Calculated properties

## Ag1 Co1 Cu1(11$\bar{2}$0) surface (P3m1), slab thickness = 5.3 Å
PBEsol results
remark: not the ground state
surface energy: 1.53 J/m2

## CsGeBr2Cl (Cm), (010) surface, 12.0 Å film
PET-MAD-S 1.6+D3(BJ) (machine-learned potential) results
surface energy: 0.17 J/m2

## Al1 Co1 W1(0001) surface (P3$_1$12), slab thickness = 10.7 Å
r2SCAN results
remark: doubtful: it includes the strain energy of another functional's geometry
surface energy: 1.84 J/m2

## Pb3 Se1 Te2(10$\bar{1}$0) surface (P$\bar{3}$m1), slab thickness = 15.5 Å
MACE-MPA-0 (machine-learned potential) results
surface energy: 0.26 J/m2

## TiO$_2$-B(001) surface, slab thickness = 12.7 Å
LDA results
remark: doubtful: it includes the strain energy of another functional's geometry
surface energy: 0.80 J/m2
measured: TiO2 (rutile, P42/mnm): mean surface energy = 2.2 J/m² (surface enthalpy)

## fcc Ni(111) surface, slab thickness = 6.0 Å
PBE results
remark: doubtful: it includes the strain energy of another functional's geometry
surface energy: 1.91 J/m2
measured: Ni (Fm-3m): mean surface energy = 2.28 J/m²

## alpha-NaFeO2-type KBiS$_2$(11$\bar{2}$0) surface, slab thickness = 10.4 Å
PET-OMat-S (machine-learned potential) results
surface energy: 0.41 J/m2

## B1 NaCl(110) surface, slab thickness = 11.9 Å
WC results
remark: doubtful: it includes the strain energy of another functional's geometry
surface energy: 0.38 J/m2
measured: NaCl (Fm-3m): surface energy = 0.3 J/m² (single crystal)